Task: estimate the PBEsol result for the ledge along [0001] on the (10-10)-oriented surface of Ru (space group P6_3/mmc) (vicinal surface: (3-1-20), unreconstructed, step height: one layer, terrace width: 6.7 Å, terrace termination: short d12, edge termination: lowest PBEsol energy, min. CN: 7 (Ru)).
Answer: drop in ledge energy per repeat length on geometry optimization 50 meV, broken-bond count per step-edge repeat length (terrace contribution subtracted, neighbour cut-off 3.15 Å) 3, periodicity L along the step direction 4.24 angstrom and height difference between adjacent terraces 2.33 angstrom

Q: What does PBEsol give for the densely packed step exposing a triangular microfacet (step B) on the (111) facet of Cu (space group Fm-3m) (vicinal model: unreconstructed (775), single-height steps, terrace width = 13.8 Å)?
A: The drop in ledge energy per repeat length on geometry optimization is 42 meV, the broken-bond count per step-edge repeat length (terrace contribution subtracted, neighbour cut-off 3.03 Å) is 2, the periodicity L along the step direction is 2.52 angstrom and the height difference between adjacent terraces is 2.06 angstrom.

Q: What does PBEsol give for the ledge along [011] on the (100)-oriented surface of Al (space group Fm-3m) (vicinal model: unreconstructed (7 -1 1), single-height steps, terrace width = 9.9 Å)?
A: The drop in ledge energy per repeat length on geometry optimization is 27 meV, the broken-bond count per step-edge repeat length (terrace contribution subtracted, neighbour cut-off 3.41 Å) is 1, the periodicity L along the step direction is 2.84 angstrom and the height difference between adjacent terraces is 2.01 angstrom.

Task: estimate the PBEsol result for the step along [001] on the (110) surface of NiAl (space group Pm-3m) (unreconstructed, one layer high, from the vicinal (430) surface with terraces 14.2 Å wide, second lowest-energy edge termination in PBEsol at midway chemical potentials, whose least coordinated atom is Ni with 8 neighbours, with 0.5 fewer Al atoms per period than the crystal and its terraces would have).
Answer: drop in ledge energy per repeat length on geometry optimization 49 meV, broken-bond count per step-edge repeat length (terrace contribution subtracted, neighbour cut-off 2.98 Å) 2, periodicity L along the step direction 2.86 angstrom and height difference between adjacent terraces 2.02 angstrom

Q: What does PBEsol give for the ledge along [1-11] on the (110)-oriented surface of WSi2 (C11b structure, unreconstructed, one layer high, from the vicinal (3 2 -1) surface with terraces 9.8 Å wide, lowest-energy edge termination in PBEsol at midway chemical potentials, whose least coordinated atom is Si with 5 neighbours, stoichiometric)?
A: The drop in ledge energy per repeat length on geometry optimization is 100 meV, the broken-bond count per step-edge repeat length (terrace contribution subtracted, neighbour cut-off 3.13 Å) is 4, the periodicity L along the step direction is 4.52 angstrom and the height difference between adjacent terraces is 2.27 angstrom.

Task: estimate the PBEsol result for the ledge along [011] on the (100)-oriented surface of Rh (space group Fm-3m) (vicinal model: unreconstructed (5 -1 1), single-height steps, terrace width = 6.7 Å).
Answer: drop in ledge energy per repeat length on geometry optimization 52 meV, broken-bond count per step-edge repeat length (terrace contribution subtracted, neighbour cut-off 3.20 Å) 1, periodicity L along the step direction 2.67 angstrom and height difference between adjacent terraces 1.89 angstrom

Q: What does PBEsol give for the close-packed step with a square microfacet (A-step) on the N termination of the (111) surface of TiN (space group Fm-3m) (unreconstructed monolayer-high step on vicinal (335) with 9.5 Å wide terraces, second most favorable edge termination in PBEsol at the midpoint of the chemical potential range, 3-fold Ti as its least coordinated atom, N-deficient by 1.3 atoms per step repeat compared with bulk plus terraces)?
A: The drop in ledge energy per repeat length on geometry optimization is -2085 meV, the broken-bond count per step-edge repeat length (terrace contribution subtracted, neighbour cut-off 2.53 Å) is 0.0, the periodicity L along the step direction is 2.98 angstrom and the height difference between adjacent terraces is 2.43 angstrom.

Q: What does PBEsol give for the densely packed step exposing a triangular microfacet (step B) on the (111) facet of CoSi2 (CaF2-type, no reconstruction, vicinal (110) with 4.3 Å wide terraces ending in a complete Si-Co-Si trilayer, step one trilayer high, 2nd-lowest-energy edge (PBEsol, mid-range μ), minimum edge CN = 3 on Si, +1 Si per period vs. bulk plus terraces)?
A: The drop in ledge energy per repeat length on geometry optimization is 105 meV, the broken-bond count per step-edge repeat length (terrace contribution subtracted, neighbour cut-off 2.76 Å) is 5.33, the periodicity L along the step direction is 3.76 angstrom and the height difference between adjacent terraces is 3.07 angstrom.